First-principles data

With WC, we obtain for L12 PtNi3 a DOS within ~0.2 eV of E_F of 1.616 states/eV per atom, an average Fermi velocity of 2.567 10⁵ m/s, a spin polarization P close to the Fermi level of -60.13 % and a largest local magnetic moment (spin contribution) of 0.690 Bohr magnetons.
Calculations on WZrS4 (P2/m, #10) with rVV10 yield a DOS within ~0.2 eV of E_F of 0.586 states/eV per atom.
With PBE+D3(BJ), we obtain for ZrSSe (P6_3mc, #186) (remark: doubtful) a DOS within ~0.2 eV of E_F of 0.175 states/eV per atom.
With DFT-r2SCAN, we obtain for Co3Ti3Ge2Si (P-6, #174) a DOS within ~0.2 eV of E_F of 0.699 states/eV per atom.
With DFT-PBEsol, we obtain for AgCuCl2 (P4/mmm, #123) (lattice fixed to that of NaAgCl2) (remark: doubtful) a DOS within ~0.2 eV of E_F of 0.059 states/eV per atom.
Calculations on CuNi2Ti (Fm-3m, #225) with DFT-PBEsol yield a DOS within ~0.2 eV of E_F of 0.915 states/eV per atom and an average Fermi velocity of 3.335 10⁵ m/s.
With DFT-PBEsol, we obtain for VTa2C2Si (I4mm, #107) a DOS within ~0.2 eV of E_F of 0.412 states/eV per atom, an intraband plasma frequency ω_p (isotropic average) of 2.484 eV, a bare in-plane plasma frequency ω_p,ab of 3.011 eV, a ρ_0λ averaged over transport directions of 26.62 10⁻¹⁶ Ω m² and an in-plane ρλ product of 18.35 10⁻¹⁶ Ω m².
With DFT-PBEsol, we obtain for AlPtMo6 (Pm-3, #200) (ε_[001] = +1%, uniaxial) (remark: doubtful) a DOS within ~0.2 eV of E_F of 0.607 states/eV per atom.
With DFT-r2SCAN, we obtain for Sn2Zn3Ag3 (Pmm2, #25) a DOS within ~0.2 eV of E_F of 0.271 states/eV per atom.
With DFT-PBEsol, we obtain for Ta3NbC4 (Cmmm) (+3% biaxial strain in the (001) plane, other dimensions held) a DOS within ~0.2 eV of E_F of 0.352 states/eV per atom, a strain energy of 44.80 meV atom⁻¹ and an avg. in-plane stress (+ = tension) of 21.08 GPa.
Calculations on Zn5V4 (I4/mmm, #139) with LDA (VWN) yield a DOS within ~0.2 eV of E_F of 0.687 states/eV per atom.
With DFT-PBEsol, we obtain for SnPdCuAg (F-43m, #216) (lattice fixed to that of AgCuNiSn) a DOS within ~0.2 eV of E_F of 0.295 states/eV per atom and an average Fermi velocity of 11.14 10⁵ m/s.
With LDA (VWN)+SOC, we obtain for RuMoV2 (Fm-3m, #225) a DOS within ~0.2 eV of E_F of 0.556 states/eV per atom.
With DFT-PBE, we obtain for Bi2PbPt4Sb (Pmm2, #25) a DOS within ~0.2 eV of E_F of 0.453 states/eV per atom.
Calculations on PdPtNi2 (C2/m, #12) with DFT-PBE yield a DOS within ~0.2 eV of E_F of 1.430 states/eV per atom, an average Fermi velocity of 2.637 10⁵ m/s, a spin polarization P close to the Fermi level of -68.73 % and a largest local magnetic moment (spin contribution) of 0.814 Bohr magnetons.
With PBE+D3(BJ), we obtain for Hg3Ca2Si (R-3m, #166) (remark: doubtful: the k-mesh, or the interpolation on it, may be too coarse) a DOS within ~0.2 eV of E_F of 0.501 states/eV per atom.
With DFT-PBEsol, we obtain for In4Se (P-42_1c, #114) (lattice fixed to that of In4S) a DOS within ~0.2 eV of E_F of 0.458 states/eV per atom.
Calculations on ZrSi2 (Cmcm) with DFT (LDA) yield a DOS within ~0.2 eV of E_F of 0.211 states/eV per atom.
Calculations on Nb3W3Al2 (Pmm2) with rSCAN yield a DOS within ~0.2 eV of E_F of 0.858 states/eV per atom.
Calculations on V2Nb2CN3 (Imm2, #44) (ε_[001] = -1.5%, uniaxial) with DFT-PBE yield a DOS within ~0.2 eV of E_F of 0.489 states/eV per atom.
Calculations on AgCu (P4/mmm) (+1.5% uniaxial strain along [001]) with MS2 yield a DOS within ~0.2 eV of E_F of 0.278 states/eV per atom and an average Fermi velocity of 10.15 10⁵ m/s.
Calculations on SnMn3N (Pm-3m, #221) with DFT-PBEsol yield a DOS within ~0.2 eV of E_F of 0.845 states/eV per atom, a spin polarization P close to the Fermi level of -25.12 % and a largest local magnetic moment (spin contribution) of 0.796 Bohr magnetons. Experiment gives SnMn3N (T1 tetragonal (c/a > 1)) an ordered moment of 3.5 μB (for Mn, Mn(III) site, approximate, preliminary data, neutron diffraction).
With DFT-PBEsol, we obtain for Mn2LuSb2 (P-3m1, #164) a DOS within ~0.2 eV of E_F of 0.679 states/eV per atom and a largest local magnetic moment (spin contribution) of 3.401 Bohr magnetons.
Calculations on TiNaNBr (R3m, #160) with revPBE (remark: doubtful) yield a DOS within ~0.2 eV of E_F of 0.294 states/eV per atom and a spin polarization P close to the Fermi level of 95.22 %.
With DFT-r2SCAN, we obtain for WTiGe2Si2 (Amm2, #38) a DOS within ~0.2 eV of E_F of 0.356 states/eV per atom.
With DFT-PBEsol, we obtain for Ru2CaSrO6 (I-42m, #121) (+1% (001) biaxial strain) a DOS within ~0.2 eV of E_F of 0.597 states/eV per atom, a spin polarization P close to the Fermi level of -28.69 % and a largest local magnetic moment (spin contribution) of 1.216 Bohr magnetons.
Calculations on ReTaS4 (P-6m2, #187) (lattice fixed to that of TaReSe4) with rev-vdW-DF2 yield a DOS within ~0.2 eV of E_F of 0.667 states/eV per atom.
With RPBE, we obtain for β-lithium aluminide (Fd-3m, #227) a DOS within ~0.2 eV of E_F of 0.170 states/eV per atom and an average Fermi velocity of 5.659 10⁵ m/s.
Calculations on PbCd3S4 (Cmmm, #65) with DFT-r2SCAN yield a DOS within ~0.2 eV of E_F of 0.046 states/eV per atom.
Calculations on Nb2CAl MAX phase (P63/mmc) with AM05 yield a DOS within ~0.2 eV of E_F of 0.395 states/eV per atom.
Calculations on Cu (Fm-3m) with DFT-PBE yield a DOS within ~0.2 eV of E_F of 0.298 states/eV per atom and an average Fermi velocity of 10.94 10⁵ m/s.
Calculations on Nb3Co3Ge2Si (P-6) with RPBE yield a DOS within ~0.2 eV of E_F of 0.842 states/eV per atom, a spin polarization P close to the Fermi level of -20.94 % and a largest local magnetic moment (spin contribution) of 0.232 Bohr magnetons.